First-principles data

With PBEsol on HSE06 geometries, we obtain for the Sc_Hf–N_O center in baddeleyite-type hafnium oxide (S = 1/2 center of charge -1 and roughly C1 symmetry, on the O site coordinated by 4 Hf at 2.20 Å on average) (remark: this charge is never the stable one) a net unpaired spin on all hafnium atoms combined of 0.00 electrons, a net unpaired spin on all nitrogen atoms combined of 0.70 electrons, a net unpaired spin on all oxygen atoms combined of 0.27 electrons and a net unpaired spin on all scandium atoms combined of 0.03 electrons. With PBEsol on HSE06 geometries, we obtain for the Ta_Hf–N_O center in ordered Hf₀.₅Zr₀.₅O₂ (space group Pc, #7) (polar o-phase, (001) planes stacked Hf/Zr/Hf/Zr, q = -1, spin state S = 1/2, O site with a first shell of 2 Hf + 2 Zr at d_avg = 2.19 Å, local symmetry ~C1) a net unpaired spin on all hafnium atoms combined of 0.04 electrons, a net unpaired spin on all nitrogen atoms combined of 0.02 electrons, a net unpaired spin on all oxygen atoms combined of 0.24 electrons, a net unpaired spin on all tantalum atoms combined of 0.47 electrons and a net unpaired spin on all zirconium atoms combined of 0.22 electrons.